Formula, System, Theory, Remark, Result
"clean, distorted cubic TaN(100) surface", "C atom (bonded to 3 H and Ga) of intact adsorbed GaMe3, adsorbed at an areal density of 0.65/nm²", PBEsol ΔSCF on r2SCAN+rVV10 geometries, "not checked against measurements; the thin slab distorts; the surface is metastable, as it has a lower form; the slab is probably too thin, so it may be 0.4 eV off", work-function-corrected C 1s BE shift (adsorbate-free surface Φ added) relative to C coordinated to 3 H and one Ga in trimethylgallium (TMG) vapor -1.73 eV
the reaction AlH(CH3)2* → AlH(CH3)* + CH3* on Al-terminated RuAl(100) precovered with 1.9 dmbd per nm², "1.61 nm² cell, dmbd: 2,3-dimethylbutadiene", rev-vdW-DF2, this method missed its lab check on clean surfaces' barriers, reaction barrier measured from the adsorbed reactant 0.83 eV; transition-state energy relative to the gas-phase reactant -0.94 eV